Computed values

ωB97X-D3(BJ) run on gaseous ZrCl3Br, name: bromotrichlorozirconium finished: distance from central Zr to ligand Cl = 2.311 angstrom, R_Zr–Br = 2.458 angstrom, angle subtended at Zr by Br and Cl = 110 °, angle between two Zr–Cl bonds = 109 °